DFT results

- Mo2S3Te in P3m1, no. 156, selenium incorporated on the tellurium sublattice (Se_Te), 1 out of 4: r²SCAN+D3(BJ) cell parameter a 3.239 angstrom, unit-cell edge length c 12.73 angstrom, average distance from the dopant site to its 3 nearest neighbors 2.514 angstrom, change in cell volume per atom -1.058 %
- Heusler NbRu2Al: DFT (LDA) density of electronic states g(E) within roughly 0.2 eV on either side of the Fermi level 0.089 states/eV per atom
- Sc4AlInN6 in C2/m, no. 12: PET-OMat-S (machine-learned potential) bulk modulus B0 193 GPa
- ZrSnSe3S, freestanding sheet: DFT (PBEsol) enthalpy of mixing from the two-dimensional end members ZrSnS4 and ZrSnSe4 of the same structure type -4.816 meV per atom
- SiS2 in P21/c, sheet, 3 layers: r²SCAN+rVV10 calculated direct band gap 3.703 eV
- TiSnSSe3 in Pm: r²SCAN+rVV10 density of electronic states g(E) within roughly 0.2 eV on either side of the Fermi level 0.231 states/eV per atom
- HfSnS2Se2 in P3m1: DFT (LDA) calculated largest gap near EF 0.412 eV, calculated E_LUMO − E_HOMO 0.412 eV
- IrPt3Si4 in Pm, no. 6: BLYP density of electronic states g(E) within roughly 0.4 eV on either side of the Fermi level 0.230 states/eV per atom